According to RPBE on r2SCAN geometries, Bi substituting for Ta in amorphous Ta4N5 (averaged over the different sites) (remark: not checked against measurements; a learned potential made the glass) has a substitution energy (against bulk Bi and bulk Ta) of 4.04 eV.
According to dielectric-dependent r2SCAN hybrid on r2SCAN geometries, interstitial H at the Ga core of the 90° Shockley partial in GaSb (F-43m) (Burgers vector 1/6⟨112⟩, line along ⟨110⟩, glide plane (111), core structure: glide set, with the double-period reconstruction, one defect per 17.3 Å of line) (remark: the same calculation in r2SCAN missed its lab check in Si; includes the potential of a charged line, which depends on the cell; an electronic state is unsure) has a binding energy to the dislocation (positive if they attract, charge +1) of 1.32 eV.
According to harmonic transition-state theory on optB88-vdW//rev-vdW-DF2, the reaction Ni(CH2CHCH2)(Cp)* → Ni(Cp)* + CH2CHCH2* on Al/Ni-terminated NiAl(110) precovered with 4.3 C2H5 per nm² (cell cross-section 0.94 nm^2) (remark: the same calculation in rev-vdW-DF2 missed its lab check on clean surfaces' barriers; the layer rearranges into a higher form than its reference, and a lower one may exist; DFT didn't follow the whole path; may be too fast, as any rise to the separated fragments isn't counted) has a log10 of the forward rate constant in s⁻¹ (200 °C) of -7.1, a log10 of the forward rate constant in s⁻¹ (300 °C) of -3.7, a log10 of the forward rate constant in s⁻¹ (400 °C) of -1.3 and a log10 of the reaction probability per collision from the gas (300 °C, if the layer doesn't block it) of -17.0.
At the r2SCAN+rVV10 level, the reaction Li* + F* + Hacnac(g) → Li vacancy + Li(acnac)(g) + HF(g) (acnac = 4-iminopent-2-en-2-olate) at a top Li atom (originally bonded to 5 F) on LiF(100) slab (1.18 nm^2 surface supercell) (remark: this method missed its lab check on which materials etch) shows an overall reaction energy per atom removed of 3.88 eV.
At the PW6B95-D3(BJ)//ωB97X-D3(BJ) level, the gas-phase silylation NiCl2 + SiH2Cl2 → Ni(SiHCl2)Cl + HCl (remark: not checked against measurements) shows an activation enthalpy at 298 K (from separated reactants, triplet path) of 98.4 kJ/mol.
According to r2SCAN+rVV10, the reaction O-H* + Ta(NtBu)(NEtMe)3 → O-Ta(NtBu)(NEtMe)2* + HNEtMe (first ligand exchange) on α-cristobalite SiO2(101) slab with 4.9 single Si–OH groups per square nanometer of surface (slab area 1.63 nm² per cell) has a zero-point correction to the adsorption energy before reaction of 0.00 eV and a zero-point correction to the reaction energy (from the separated reactants to the separated products) of 0.04 eV.
At the r2SCAN level, a Ta atom occupying a Hf lattice site adjacent to a La atom occupying a Zr lattice site in HfZrO4 (No. 7) (polar orthorhombic phase, Hf and Zr in alternate (001) planes, charge 0, atom: O with 1 Ta at 1.93 Å, 1 Zr at 2.13 Å and 1 La at 2.25 Å, 1.9 Å from the defect) shows a Bader charge of O (ground state) of -1.26 e and a change in the Bader charge of O (from the perfect crystal) of 0.06 e.
At the LAK on r2SCAN geometries level, an In atom (bonded to 6 O; 3.94 Å from the defect) at interstitial H (charge +1; as a hydroxyl; nearest metals Zn at 2.4 Å, In at 2.5 Å, Zn at 2.5 Å, Ga at 2.6 Å and Zn at 2.7 Å) in amorphous mixed oxide of indium, gallium and zinc in the atomic proportions 3:2:1 (remark: such values missed their lab check, which had only other elements; a learned potential made the glass) shows a quadrupole coupling C_Q of ¹¹⁵In of 246 MHz.
At the r2SCAN level, an O atom (bonded to 3 Ga; 2.48 Å from the defect) at an O vacancy (charge +2; the missing O was bonded to 4 Ga; nearest metals Ga at 2.1 Å, Ga at 2.1 Å, Ga at 2.3 Å, Ga at 2.4 Å and Ga at 3.1 Å) in amorphous Ga2O3 (a-Ga2O3) (remark: such values missed their lab check; a learned potential made the glass) shows a quadrupole coupling C_Q of ¹⁷O of 6.90 MHz and a field-gradient asymmetry η of 0.16.
At the r2SCAN+rVV10 level, the reaction S-S + CH3OH → S-OCH3 + H-S of one molecule with one S-S bond in non-crystalline GeS2 (at one 2.06 Å bond picked as typical, with the attacked S bonded to 1 S and 1 Ge, and the leaving S to 2 S at an angle of 107° to the bond, at the transition state) (remark: a learned potential made the glass) shows an imaginary wavenumber with the rest of the glass held still of 222 cm-1, a distance from the attacked S to the leaving S of 2.05 Å, a distance from the attacked S to the molecule's O of 2.40 Å, a distance from the molecule's O to the transferred H of 1.93 Å and a distance from the leaving S to the transferred H of 1.43 Å.
According to RPBE on rescaled r2SCAN geometries, a freestanding 2.2-nm-thick (110)-oriented thin film of Os2Al3 (No. 139) (10-layer slab) (remark: this method missed its lab check on elements' work functions) has a work function of 4.69 eV.
According to transition-state theory on ωB97M-V//r2SCAN+rVV10, the reaction N-Si(SiCl3)Cl2* + N2H4 → N-Si(SiCl3)Cl(NHNH2)* + HCl (co-reactant's ligand exchange; following N-H* + Si2Cl6 → N-Si(SiCl3)Cl2* + HCl; the grafted Si is bonded to one NH of the surface; SiCl3 = trichlorosilyl) on NH2/NH-terminated β-Si3N4(0001) (6.0 NH2 nm⁻², 6.0 NH nm⁻²) (periodic surface cell, 1.50 nm²) (remark: r2SCAN+rVV10 missed its lab check on barriers; a higher saddle may lie on the way; the products lie above the transition state) has a log10 of the rate of crossing the barrier in s⁻¹ (from the gas at 1 Torr, per free site, 100 °C) of -1.0, a log10 of the rate of crossing the barrier in s⁻¹ (from the gas at 1 Torr, per free site, 200 °C) of -0.4, a log10 of the rate of crossing the barrier in s⁻¹ (from the gas at 1 Torr, per free site, 300 °C) of 0.0, a log10 of the rate of crossing the barrier in s⁻¹ (from the gas at 1 Torr, per free site, 400 °C) of 0.3, a log10 of the rate constant of crossing the barrier in s⁻¹ (from the adsorbed state, 100 °C) of 2.5 and a log10 of the rate constant of crossing the barrier in s⁻¹ (from the adsorbed state, 200 °C) of 5.0.
At the r2SCAN level, substitutional N on the Si site at the C-core 90° Shockley partial in SiC (No. 216) (Burgers vector 1/6⟨112⟩, line along ⟨110⟩, glide plane (111), core structure: glide set, with the double-period reconstruction, one defect per 12.3 Å of line) shows a distance from N to its nearest atom (in the bulk, charge +1) of 1.68 Å and a Löwdin charge of N (in the bulk, charge +1) of 0.04 e.
According to binary-encounter-Bethe (BEB) theory on G0W0 levels//ωB97X-D3(BJ), gaseous SiH3I (name: iodosilane) (remark: not checked against measurements) has an electron energy at the peak of the ionization cross section of 56 eV.
At the optB88-vdW//rev-vdW-DF2 level, the reaction SiBr2I* → SiBrI* + Br* on Sc/Si-terminated ScSi(010) (axes c < a < b) (remark: the same calculation in rev-vdW-DF2 missed its lab check; further bonds break past the saddle) shows an activation barrier from the adsorbed reactant of 0.05 eV.
At the r2SCAN level, a Ge•(Si₂Ge) dangling bond near the relaxed Si0.75Ge0.25(001)/SiO2 boundary (0.9 Å into the Si0.75Ge0.25 from interface 1, total charge 0, reaction: Ge• + HCl → Ge-Cl + H) (remark: one path at one site in one model; an end point may not be fully relaxed; not checked against measurements) shows a reaction energy from separated reactants to separated products of 1.16 eV.